Simulation summary

Crystal & Space group & Functional & Reflectivity at 450 nm [%] & Reflectivity at 550 nm [%] & Reflectivity at 633 nm [%] & Reflectivity at 650 nm [%] \\
\hline
trigonal Cu$_2$TaF$_8$ & P$\bar{3}$m1 & r2SCAN+U & 5 & 5 & 4 & 4 \\